Calculated properties

Hg3Zn2Te5 in Imm2, (010) surface, 11.2 Å film by PBEsol → electron affinity 4.13 eV
(110) tetragonal CdSiSb2 surface in I-42d, film 4.5 angstroms in thickness by HISS → electron affinity 4.32 eV
NaSnBr3 in Cmc21, sheet, 2 layers by TASK → electron affinity 3.06 eV
(001) monoclinic VSnS4 surface in P2_1/c, film 6.2 angstroms in thickness by LDA → electron affinity 4.81 eV
KF in Pm-3m, (110) surface, 13.5 Å film by HLE17 → electron affinity 0.91 eV
(010) monoclinic ordered In1.5Ga0.5NAs surface in Cm, film 9.6 angstroms in thickness by EV93 → electron affinity 3.90 eV
(110) cubic double perovskite Ba2HoTaO6 surface, film 5.9 angstroms in thickness by PBEsol → electron affinity 3.82 eV
(100) orthorhombic CsAc2F7 surface in Cmmm, film 7.8 angstroms in thickness by HSE06 → electron affinity 1.32 eV
(11-20) rhombohedral ScInSe2 surface in R3m, film 9.6 angstroms in thickness by r2SCAN → electron affinity 3.74 eV
H2Cd2O3 in P-3m1, sheet, 2 layers by HSE06+D3 → electron affinity 2.33 eV
monoclinic WSSe in Pm, two-dimensional crystal, 2L by LDA (remark: doubtful) → electron affinity 4.25 eV
trigonal CdI2 in P-3m1, two-dimensional crystal, 4L by mBEEF → electron affinity 4.01 eV
(11-20) CuPt-ordered GaP0.5As0.5 surface in R3m, film 7.8 angstroms in thickness by LDA → electron affinity 4.35 eV
rhombohedral PbAt2 in R-3m, two-dimensional crystal, 3L by r²SCAN+rVV10 → electron affinity 3.84 eV
(101) tetragonal SnGe2 surface in I4_1/amd, 8.2-Å-thick slab passivated with hydrogen by LDA → electron affinity 4.36 eV
(010) monoclinic ordered Hg0.5Zn0.5S0.25Te0.75 surface in Cm, film 4.3 angstroms in thickness by PBEsol → electron affinity 3.50 eV